Computed values

Calculations on the (010) surface of FeCo6Al5 in Cmmm with RPBE yield an E_ads(H) from RPBE of -0.44 eV.